{"compound": "α-Co2Si(110)", "system": "5.8 Å film", "method": "r2SCAN", "remark": "doubtful: the average over energy may be far from the value at the Fermi level itself, and can even change the other way", "DOS within ~0.2 eV of E_F [states/eV per atom]": 0.483}